Computed values

monoclinic ZrO$_{2}$, O monovacancy, charge +1, spin 1/2, on the O site with 3 Zr at a mean 2.09 Å, about C1 symmetry, nucleus: Zr with 6 O at 2.05 to 2.17 Å, 4.15 Å from the atom with the most spin
functional: PBEsol on HSE06 geometries
remark: hardly checked against measurements for such a metal; much of the isotropic part may be the PAW potential's error; the isotropic part is numerically unsure by about 3 MHz; the orbital term is left out, and may be large; the isotropic part lacks core polarization
⁹¹Zr Fermi contact term A$_{iso}$: -57.2 MHz

HfZrO4 (space group Pc), Ge on Hf's site, polar orthorhombic phase, Hf and Zr in alternate (001) planes, charge -1, spin 1/2, about C1 symmetry, nucleus: Zr with 7 O at 2.06 to 2.29 Å, 3.45 Å from the atom with the most spin
functional: r2SCAN on HSE06 geometries
remark: this charge is never the stable one; the isotropic part is numerically unsure by about 3 MHz; the isotropic part lacks core polarization; in a test radical the isotropic part was over 25% off the all-electron value
⁹¹Zr Fermi contact term A$_{iso}$: -3.85 MHz